DFT results

According to phonons alone in r2SCAN, at 300 K, Hf₂SnB₃ [P6̄m2, hexagonal] has a mean free path of electrons at 300 K in r2SCAN of 22.3 nm.